Simulation summary

r²SCAN gives Zn_Al at the Al-terminated θ-CuAl2(001)/TiN(001) coincidence interface (most stable site, one solute atom per 0.72 nm², matched at 1:4 surface cells, rotated by 0°, TiN strained by 0.3% and 0.3%) (remark: an idealized interface, with no sites tried inside the TiN) a shortest Zn-N distance from the solute of 2.10 Å, a shortest Zn-Cu distance from the solute of 2.44 Å, a shortest Zn-Al distance from the solute of 2.64 Å, a Bader charge of the Zn solute of -0.04 e and a Voronoi volume of the Zn solute of 15.8 Å³.